Computed values

## homogeneous gas reaction in which Ti(CH3)Cl3 and AlH3 swap ligands to yield TiHCl3 and AlH2(CH3)
CCSD(T)//ωB97X-D3(BJ) results
remark: not checked against measurements
heat of reaction ΔH at 298 K: 18.2 kJ/mol

## vapor-phase oxidative addition (OA) step PtCl2(CO)2 + H2 → PtH2Cl2(CO)2
CCSD(T)//ωB97X-D3(BJ) results
remark: the same calculation in ωB97M-V missed its lab check on transition metals' reaction enthalpies
heat of reaction ΔH at 298 K: 72.8 kJ/mol

## gas-phase insertion pathway from MoOF4 + SiH2 to MoO(SiH2F)F3
CCSD(T)//ωB97X-D3(BJ) results
remark: the same calculation in ωB97M-V missed its lab check on transition metals' reaction enthalpies
heat of reaction ΔH at 298 K: -262.1 kJ/mol

## gas-phase reaction MoOF4 + Si(OH)2(OSiH3)2 → Mo(OSi(OH)(OSiH3)2)(OH)F4, second reactant: a molecular model of a geminal silanol; surface modeled: silica
ωB97M-V//ωB97X-D3(BJ) results
remark: not checked against measurements
heat of reaction ΔH at 298 K: 16.4 kJ/mol
ΔG_rxn (100 °C, 1 bar): 87.8 kJ/mol
ΔG_rxn (200 °C, 1 bar): 107.7 kJ/mol
ΔG_rxn (300 °C, 1 bar): 127.4 kJ/mol
ΔG_rxn (400 °C, 1 bar): 147.0 kJ/mol

## gas-phase reaction Zr(NEtMe)4 → ZrH(NEtMe)3 + MeN=CHMe
ωB97M(2)//PBE0-D3(BJ) results
remark: not checked against measurements
heat of reaction at 298 K (ΔH, negative if exothermic): 164.1 kJ/mol

## homogeneous gas reaction in which TiI4 and TiCl4 swap ligands to yield TiClI3 and TiCl3I
r²SCAN-D4//ωB97X-D3(BJ) results
remark: not checked against measurements
heat of reaction ΔH at 298 K: -0.6 kJ/mol

## the gas-phase oxygen transfer Ru(dmbd)(CO)2 + N2O → RuO(dmbd)(CO)2 + N2, dmbd: 2,3-dimethylbutadiene
PW6B95-D3(BJ)//ωB97X-D3(BJ) results
remark: the same calculation in ωB97M-V missed its lab check on transition metals' reaction enthalpies
heat of reaction ΔH at 298 K: -79.6 kJ/mol

## gas-phase reaction BCl2(OiPr) → BCl2(OH) + propene
CCSD(T)//PBE0-D3(BJ) results
remark: not checked against measurements
heat of reaction at 298 K (ΔH, negative if exothermic): 67.0 kJ/mol

## gas-phase reaction Ba(hfac)2 + H2O → Ba(OH)(hfac) + Hhfac, hfac: hexafluoroacetylacetonato
ωB97M(2)//PBE0-D3(BJ) results
remark: not checked against measurements
heat of reaction at 298 K (ΔH, negative if exothermic): 134.6 kJ/mol

## the gas-phase reaction AlH(CH3)F → Al(CH3) + HF
CCSD(T)//PBE0-D3(BJ) results
remark: not checked against measurements
ΔH_rxn at 298 K: 293.7 kJ/mol

## gas-phase silylation reaction Ta(N(CH3)2)5 + SiH4 → Ta(N(CH3)2)4(SiH3) + HN(CH3)2
r²SCAN-D4//ωB97X-D3(BJ) results
remark: not checked against measurements
heat of reaction ΔH at 298 K: 65.1 kJ/mol

## the gas-phase reaction CH3C(CH2)NH2 → CH2CCH2 + NH3
CCSD(T)//PBE0-D3(BJ) results
remark: not checked against measurements
ΔH_rxn at 298 K: 127.7 kJ/mol